Calculated properties

formula	system	functional	remark	dissociation energy at 0 K [eV]
gas-phase dissociation CoCp(CO)(NH3)⁺ → CoCp(NH3) + CO⁺	-	ωB97M-V//ωB97X-D3(BJ)	not checked against measurements; the double hybrid and the other functionals disagree	9.42
RuO₂H⁺(g) dissociating from its rearranged geometry to RuO₂⁺(g) and H(g)	-	ωB97M-V//ωB97X-D3(BJ)	not checked against measurements; unsure, as CCSD(T) disagrees	3.84
gas-phase Br-loss channel [AlFBr]⁺ → [AlF]⁺ + Br	-	ωB97M-V//ωB97X-D3(BJ)	not checked against measurements	3.78
gas-phase dissociation RhMe(CO)⁺ → RhMe + CO⁺	-	ωB97M-V//ωB97X-D3(BJ)	not checked against measurements; a ground state's spin is unsure	8.39
gas-phase dissociation Ga(EtCp)Me2⁻ → GaMe2 + EtCp⁻	-	ωB97M-V//ωB97X-D3(BJ)	not checked against measurements	1.34
gas-phase dissociation ScCl2(SMe)⁺ → ScCl(SMe) + Cl⁺	-	ωB97M-V//ωB97X-D3(BJ)	not checked against measurements	9.31
the gas-phase dissociation AlH2(OSiH3)⁺ → AlH2 + SiH3O⁺ (rearranged)	-	ωB97M-V//ωB97X-D3(BJ)	not checked against measurements	1.66
Br⁻ + CFClI dissociation channel of isolated CFClBrI⁻	-	ωB97M-V//ωB97X-D3(BJ)	not checked against measurements	0.84
gas-phase dissociation Nb(NtBu)Cl⁻ → Nb(NtBu)⁻ + Cl	-	ωB97M-V//ωB97X-D3(BJ)	not checked against measurements; a ground state's spin is unsure	5.28
gas-phase dissociation ZnCl2(NCMe)⁺ → ZnCl2⁺ + MeCN	NCMe: acetonitrile	ωB97M-V//ωB97X-D3(BJ)	not checked against measurements	2.76
gas-phase dissociation GaMe2(OH)⁻ → GaMe(OH) + CH3⁻	-	ωB97M-V//ωB97X-D3(BJ)	not checked against measurements; the ion is at best metastable	3.02
the gas-phase dissociation 1-C4F8⁻ → CF2CFCF2⁻ + CF3	parent molecule: octafluoro-1-butene	ωB97M-V//ωB97X-D3(BJ)	not checked against measurements	2.70
CI₂ + F⁺ dissociation channel of isolated CFI₂⁺	-	ωB97M-V//ωB97X-D3(BJ)	not checked against measurements	14.15
gas-phase dissociation ZrCp⁺ → Zr⁺ + Cp	-	ωB97M-V//ωB97X-D3(BJ)	not checked against measurements; an atom's spin-orbit lowering may be too small	5.20
bond cleavage in gaseous CCl₂BrI⁻ yielding CClBrI⁻ and a neutral Cl atom	-	ωB97M-V//ωB97X-D3(BJ)	not checked against measurements	2.43
gas-phase dissociation SnH3(vinyl)⁻ → SnH3⁻ + C2H3	-	ωB97M-V//ωB97X-D3(BJ)	not checked against measurements; the ion is at best metastable	0.85